Simulation summary

* MgZnSe2 (space group #160), -3.6% biaxial strain in the (0001) plane: G0W0+BSE index of refraction at 589 nm (excitons included) 2.633
* Zn2ScGa3O8 (space group #166): HSE06+BSE index of refraction at 589 nm (excitons included) 2.011
* SrCaCl4 (space group #123), 1 + 1 superlattice: HSE06+BSE index of refraction at 589 nm (excitons included) 1.928
* rock-salt gallium mononitride, +2% uniaxial strain along [001], other dimensions held: HSE06+BSE index of refraction at 589 nm (excitons included) 2.876; vs observed: unstrained GaN (hexagonal, P63mc): refractive index = 2.4
* Pb2HgO2I2 (space group #12): G0W0+BSE index of refraction at 589 nm (excitons included) 2.788
* MgO (space group Fm-3m): G0W0+BSE index of refraction at 589 nm (excitons included) 1.772; vs observed: refractive index = 1.736 (fcc, at 589 nm)
* SrPbHf2O6 (space group #44): HSE06+BSE index of refraction at 589 nm (excitons included) 2.417
* ScGaAl2N4 (space group #8): HSE06+BSE index of refraction at 589 nm (excitons included) 2.429
* Sr6ZrO8 (space group #225), +3% uniaxial strain along [111]: HSE06+BSE index of refraction at 589 nm (excitons included) 1.973
* HfPbO4 (space group I-4m2), on the lattice of HfSnO4: HSE06+BSE index of refraction at 589 nm (excitons included) 2.244
* Sr2ScO3Cl (space group #129), -3% uniaxial strain along [110]: HSE06+BSE index of refraction at 589 nm (excitons included) 2.025
* wurtzite beryllium monosulfide, +2% biaxial strain in the (0001) plane, other dimensions held: HSE06+BSE index of refraction at 589 nm (excitons included) 2.478